With PBEsol on HSE06 geometries, we obtain for a Be–P defect pair (Be_i–P_N) in GaN (charge +1, spin 1/2, about Cs symmetry, nucleus: Ga with 3 N at 1.92 Å and 1 P at 2.24 Å, 4.3 Å from the atom with the most spin) (remark: this charge is never the stable one; the isotropic part lacks core polarization) an isotropic hf interaction constant a of ⁶⁹Ga of 176 MHz and a b(⁶⁹Ga) (axial hf term, A∥ = a + 2b) of 4.59 MHz.